Computed values

Task: estimate the PET-OMat-S (machine-learned potential) result for Ta3Co3Cu4 (space group #156) (remark: without LO-TO splitting).
Answer: top zone-centre optical mode 266 cm^-1

Task: estimate the GGA-PBEsol result for ZnMnGe (space group #129) (on the lattice of MgMnGe) (remark: without LO-TO splitting).
Answer: top zone-centre optical mode 244 cm^-1

Q: What does MACE-MPA-0 (machine-learned potential) give for WRu5 (space group #189) (remark: without LO-TO splitting)?
A: The top zone-centre optical mode is 194 cm^-1.

Q: What does r²SCAN+D3(BJ) give for C10F4N4S4 (space group P21/c) (remark: without LO-TO splitting)?
A: The top zone-centre optical mode is 1607 cm^-1.

Q: What does PET-MAD-S 1.6 (machine-learned potential) give for CsHgInF6 (space group #149) (remark: without LO-TO splitting)?
A: The top zone-centre optical mode is 468 cm^-1.

Task: estimate the PET-MAD-S 1.6 (machine-learned potential) result for RbTlCu4Cl4I2 (space group #6) (remark: without LO-TO splitting).
Answer: top zone-centre optical mode 239 cm^-1

Q: What does GGA-PBEsol give for Mg4IrNiIn2 (space group #187) (remark: without LO-TO splitting)?
A: The top zone-centre optical mode is 302 cm^-1.

Q: What does PET-OMat-S (machine-learned potential) give for RbRhS2 (space group #166) (remark: without LO-TO splitting)?
A: The top zone-centre optical mode is 308 cm^-1.

Task: estimate the PET-OMAD-S (machine-learned potential) result for rorisite (CaFCl) (remark: without LO-TO splitting).
Answer: top zone-centre optical mode 335 cm^-1

Task: estimate the SevenNet-l3i5 (machine-learned potential) result for RbHg4Bi3 (space group #123) (remark: without LO-TO splitting).
Answer: top zone-centre optical mode 89 cm^-1

Task: estimate the r²SCAN result for WZnSi2 (space group #119) (remark: without LO-TO splitting).
Answer: top zone-centre optical mode 288 cm^-1

Q: What does rVV10 give for C18H4Cl4As4S4 (space group #2) (remark: without LO-TO splitting)?
A: The top zone-centre optical mode is 3104 cm^-1.

Q: What does GGA-PBEsol give for Sc5AuAg4 (space group P4/mmm) (remark: without LO-TO splitting)?
A: The top zone-centre optical mode is 235 cm^-1.

Task: estimate the SevenNet-0+D3(BJ) (machine-learned potential) result for krypton (space group #194) (remark: without LO-TO splitting).
Answer: top zone-centre optical mode 45 cm^-1

Q: What does GGA-PBEsol give for Ni9GeSb2 (space group #123) (remark: without LO-TO splitting)?
A: The top zone-centre optical mode is 277 cm^-1.

Task: estimate the GGA-PBEsol result for HfNi4Hg (space group #216) (remark: without LO-TO splitting).
Answer: top zone-centre optical mode 364 cm^-1

Task: estimate the PET-OMAD-S (machine-learned potential) result for MgRh4In3 (space group #65) (remark: without LO-TO splitting).
Answer: top zone-centre optical mode 284 cm^-1

Task: estimate the GGA-PBEsol result for Cr3Ni (space group #223) (remark: without LO-TO splitting).
Answer: top zone-centre optical mode 302 cm^-1

Q: What does BEEF-vdW give for TlAgSe (space group #129) (remark: without LO-TO splitting)?
A: The top zone-centre optical mode is 126 cm^-1.

Q: What does SG4 give for WTaPd4 (space group #123) (remark: without LO-TO splitting)?
A: The top zone-centre optical mode is 214 cm^-1.

Task: estimate the MACE-MPA-0 (machine-learned potential) result for MnAl2Pb (space group P63/mmc) (remark: without LO-TO splitting).
Answer: top zone-centre optical mode 295 cm^-1

Q: What does EAM (force field) give for Co2Pt6Ni (space group #69) (remark: without LO-TO splitting)?
A: The top zone-centre optical mode is 236 cm^-1.

Task: estimate the MACE-MPA-0 (machine-learned potential) result for Ge2SnTiO6 (space group #225) (remark: without LO-TO splitting).
Answer: top zone-centre optical mode 845 cm^-1

Task: estimate the MACE-MPA-0 (machine-learned potential) result for KOsAlH6 (space group #149) (remark: without LO-TO splitting).
Answer: top zone-centre optical mode 1970 cm^-1

Q: What does PET-OMat-S+D3(BJ) (machine-learned potential) give for SbPOCl8 (space group Pnma) (remark: without LO-TO splitting)?
A: The top zone-centre optical mode is 1097 cm^-1.

Q: What does SevenNet-0 (machine-learned potential) give for TiFeSb (space group #186) (remark: doubtful: it relaxed to a cell whose proportions differ from the given one's by over 8%; without LO-TO splitting)?
A: The top zone-centre optical mode is 234 cm^-1.

Task: estimate the PET-OMat-S (machine-learned potential) result for Mn2Rh3Sb (space group #164) (remark: without LO-TO splitting).
Answer: top zone-centre optical mode 222 cm^-1

Q: What does PET-OMat-S (machine-learned potential) give for Ti2HfZrRh12 (space group I4/mmm) (remark: without LO-TO splitting)?
A: The top zone-centre optical mode is 216 cm^-1.

Task: estimate the PET-MAD-S 1.6 (machine-learned potential) result for ZrRh6Au2 (space group #71) (remark: without LO-TO splitting).
Answer: top zone-centre optical mode 230 cm^-1

Task: estimate the GGA-PBEsol result for Sc5Sb4Se (space group #87) (remark: without LO-TO splitting).
Answer: top zone-centre optical mode 238 cm^-1

Q: What does PET-OMat-S (machine-learned potential) give for CsAgS3 (space group C2/c) (remark: without LO-TO splitting)?
A: The top zone-centre optical mode is 420 cm^-1.

Q: What does r²SCAN+D3(BJ) give for Nb5Se2 (space group I4/mmm) (remark: without LO-TO splitting)?
A: The top zone-centre optical mode is 237 cm^-1.